Relaxed structures from a DFT study of a free-standing (111) film of 5 cation layers cut from cubic (fluorite, Fm-3m) CeO2; with 5 H2O taken up on each face per 51 Å² cell

They can include metastable forms, forms that only their symmetry keeps from distorting, and reference structures, such as a clean host or a free molecule. Many lattices were held, and may come from another functional. Learned potentials proposed many of the starting structures, and made any amorphous part.

A film (20 Ce, 20 H and 50 O atoms), relaxed in r2SCAN+rVV10:
90
Lattice="7.6747 0 0 3.8374 6.6465 0 0 0 32.9" pbc="T T F"
H 1.455 0.919 7.03
H 7.555 4.556 6.977
O 6.171 5.903 6.988
H 5.42 0.87 7.184
H 5.353 5.453 7.26
H 8.392 3.248 7.402
H 10.207 4.524 7.461
H 7.684 1.273 7.559
O 0.967 1.581 7.554
O 8.238 4.209 7.576
O 3.33 5.024 7.7
H 10.661 5.964 7.738
O 6.141 0.873 7.821
H 6.643 6.147 7.824
H 5.769 3.103 8.199
O 5.69 3.417 9.108
O 3.68 0.008 9.344
O 1.968 3.317 9.652
O 0.062 0 9.762
Ce 1.905 1.136 10.193
Ce 5.738 1.07 10.158
Ce 3.782 4.471 10.229
Ce 7.709 4.465 10.182
O 7.524 2.328 10.939
O 3.958 2.222 10.978
O 5.807 5.389 11.015
O 9.502 5.594 10.958
O 1.895 1.126 12.458
O 3.781 4.453 12.529
O 5.768 1.085 12.57
O 7.716 4.439 12.575
Ce 3.84 2.219 13.314
Ce 7.657 2.229 13.303
Ce 5.754 5.533 13.312
Ce 9.579 5.551 13.341
O 0.023 0.012 14.111
O 3.801 0.026 14.1
O 1.923 3.296 14.117
O 5.738 3.335 14.076
O 3.847 2.227 15.676
O 7.653 2.232 15.67
O 5.754 5.528 15.668
O 9.582 5.545 15.657
Ce 7.672 0.012 16.444
Ce 3.828 0.008 16.452
Ce 5.753 3.328 16.457
Ce 9.583 3.323 16.451
O 1.916 1.102 17.221
O 5.746 1.098 17.234
O 3.827 4.449 17.238
O 7.672 4.454 17.245
O 3.828 0.026 18.825
O 7.674 0.043 18.805
O 5.764 3.306 18.79
O 9.57 3.301 18.785
Ce 1.914 1.106 19.592
Ce 5.744 1.106 19.59
Ce 3.834 4.449 19.56
Ce 7.67 4.451 19.597
O 5.736 5.515 20.332
O 9.612 5.506 20.325
O 7.671 2.246 20.444
O 3.821 2.275 20.377
O 1.976 1.006 21.924
O 5.647 0.988 21.887
O 3.833 4.539 21.943
O 7.69 4.617 21.965
Ce 7.685 2.242 22.709
Ce 3.837 2.284 22.673
Ce 5.707 5.535 22.744
Ce 9.633 5.526 22.721
O 5.78 3.269 23.141
O 1.931 3.277 23.25
O 7.596 0.142 23.559
O 3.878 0.105 23.794
H 7.483 6.526 24.704
H 6.72 0.646 25.074
O 5.738 5.089 25.081
O 4.091 2.953 25.202
H 4.733 3.721 25.164
O 7.604 3.279 25.349
H 6.858 3.954 25.345
O 9.677 4.942 25.326
H 3.259 3.394 25.442
H 8.922 4.329 25.501
H 5.475 1.417 25.639
H 5.374 5.713 25.717
O 6.273 0.933 25.91
H 7.274 2.524 25.872
H 9.637 5.709 25.923

A film (20 Ce, 20 H and 50 O atoms), relaxed in r2SCAN+rVV10:
90
Lattice="7.6747 0 0 3.8374 6.6465 0 0 0 33.4" pbc="T T F"
H 5.598 2.418 6.993
O 5.591 3.353 7.245
H 3.997 4.033 7.541
H 2.057 1.295 7.611
H 6.981 4.456 7.553
H 9.14 6.496 7.855
O 5.228 0.794 8.058
H 4.227 0.923 8.093
O 3.311 4.522 8.051
O 7.484 5.063 8.13
H 6.981 5.924 8.125
H 5.658 3.283 8.247
O 2.585 0.899 8.312
H 2.59 3.901 8.272
H 3.786 6.5 8.71
O 7.662 0.083 9.646
O 5.735 3.297 9.867
O 9.51 3.334 9.932
O 7.709 6.613 10.336
Ce 1.969 1.145 10.612
Ce 7.663 4.413 10.649
Ce 5.709 1.136 10.696
Ce 3.826 4.403 10.684
O 7.643 2.142 11.448
O 5.614 5.537 11.423
O 3.826 2.296 11.453
O 9.751 5.553 11.462
O 7.671 4.442 12.939
O 1.939 1.114 12.995
O 5.715 1.116 13.01
O 3.838 4.407 13.065
Ce 3.824 2.217 13.812
Ce 7.672 2.211 13.78
Ce 5.745 5.544 13.776
Ce 9.596 5.539 13.788
O 7.668 0.018 14.556
O 5.783 3.323 14.575
O 9.558 3.323 14.576
O 7.666 6.629 14.584
O 3.83 2.225 16.139
O 5.736 5.537 16.133
O 9.6 5.535 16.136
O 7.671 2.21 16.157
Ce 7.67 0.004 16.922
Ce 5.757 3.323 16.925
Ce 9.581 3.322 16.931
Ce 7.668 6.643 16.921
O 1.924 1.093 17.706
O 5.74 1.096 17.702
O 3.833 4.436 17.718
O 7.667 4.45 17.709
O 3.833 0.014 19.302
O 7.67 0.035 19.278
O 5.77 3.299 19.266
O 9.566 3.298 19.26
Ce 3.835 4.441 20.035
Ce 1.916 1.098 20.065
Ce 5.744 1.099 20.065
Ce 7.669 4.444 20.075
O 5.736 5.509 20.807
O 9.614 5.498 20.804
O 7.673 2.236 20.921
O 3.821 2.266 20.85
O 1.977 0.997 22.403
O 5.649 0.981 22.364
O 3.834 4.528 22.42
O 7.689 4.609 22.44
Ce 7.686 2.231 23.187
Ce 3.838 2.275 23.151
Ce 5.708 5.527 23.223
Ce 9.633 5.517 23.197
O 5.781 3.26 23.621
O 1.931 3.269 23.727
O 7.597 0.127 24.037
O 3.884 0.098 24.269
H 7.479 6.505 25.173
H 6.713 0.631 25.56
H 4.74 3.713 25.643
O 5.762 5.085 25.563
O 4.09 2.954 25.682
O 7.605 3.252 25.832
H 6.865 3.933 25.826
O 9.672 4.925 25.808
H 3.261 3.406 25.917
H 8.92 4.308 25.984
H 5.466 1.399 26.121
H 5.399 5.704 26.204
O 6.263 0.914 26.394
H 7.27 2.501 26.357
H 9.629 5.69 26.407

A film (20 Ce, 20 H and 50 O atoms), relaxed in r2SCAN+rVV10:
90
Lattice="7.6747 0 0 3.8374 6.6465 0 0 0 33.9" pbc="T T F"
H 7.809 5.731 7.022
O 3.979 0.02 7.274
H 5.574 0.695 7.571
H 2.602 1.133 7.582
H 3.692 4.622 7.641
H 8.126 3.166 7.886
O 6.262 1.183 8.08
O 8.195 4.112 8.085
H 9.194 4.247 8.12
O 2.103 1.742 8.161
H 2.607 2.602 8.155
H 6.984 0.563 8.296
O 3.164 4.227 8.341
H 7.754 6.598 8.276
H 5.799 3.18 8.735
O 5.764 3.405 9.673
O 7.688 6.617 9.895
O 0.08 0.012 9.96
O 9.554 3.29 10.365
Ce 3.782 4.468 10.64
Ce 1.925 1.089 10.677
Ce 5.762 1.079 10.711
Ce 7.716 4.458 10.724
O 3.975 2.213 11.449
O 7.511 2.23 11.49
O 5.782 5.464 11.477
O 9.6 5.62 11.48
O 1.917 1.118 12.966
O 3.812 4.436 13.022
O 7.712 4.439 13.037
O 5.75 1.083 13.092
Ce 3.844 2.221 13.802
Ce 7.668 2.215 13.815
Ce 5.754 5.533 13.807
Ce 9.603 5.54 13.838
O 0.032 0 14.604
O 3.806 0.002 14.601
O 1.924 3.304 14.611
O 5.757 3.341 14.581
O 3.854 2.214 16.161
O 7.663 2.215 16.162
O 5.758 5.531 16.181
O 9.595 5.547 16.162
Ce 3.833 0.001 16.948
Ce 1.923 3.319 16.948
Ce 5.756 3.326 16.948
Ce 3.846 6.645 16.956
O 1.918 1.122 17.73
O 5.761 1.108 17.742
O 3.828 4.424 17.727
O 7.689 4.422 17.734
O 1.934 3.327 19.321
O 5.748 3.35 19.296
O 3.862 6.622 19.297
O 7.655 6.639 19.29
Ce 1.925 1.115 20.1
Ce 5.756 1.114 20.062
Ce 3.837 4.425 20.091
Ce 7.683 4.424 20.084
O 7.659 2.196 20.81
O 3.86 2.195 20.877
O 5.769 5.541 20.936
O 9.587 5.574 20.861
O 5.826 1.152 22.421
O 7.775 4.296 22.409
O 3.763 4.413 22.424
O 1.853 1.225 22.451
Ce 7.651 2.205 23.189
Ce 5.741 5.533 23.222
Ce 9.601 5.587 23.176
Ce 3.902 2.185 23.261
O 7.67 6.594 23.536
O 5.731 3.396 23.94
O 11.485 6.642 24.005
O 1.99 3.369 24.228
H 9.45 3.287 25.165
H 7.597 0.044 25.624
O 4.002 1.529 25.559
H 6.594 3.007 25.605
H 2.873 0.234 25.746
O 6.217 6.014 25.74
H 4.841 0.115 25.78
O 7.492 2.691 25.82
O 9.062 5.829 25.815
H 8.277 5.296 26.015
H 7.413 1.851 26.33
H 4.08 2.184 26.26
H 5.44 6.142 26.319
O 7.625 0.133 26.626
H 10.655 6.306 26.878
